According to r2SCAN+rVV10, a Pca2_1 HfO2 (001) slab in vacuum (6 cation layers) (bulk P ∥ c, 1×2 cell, 2 × [OH⁻(ads) on the +P face, H⁺(ads) on the −P face] + 2 Sc_Hf + 1 V_O per 52 Å² cell, central layers doped) (remark: not checked against measurements) has a solution energy (taking up bixbyite Sc2O3 and giving off monoclinic HfO2) of 0.098 eV per Sc.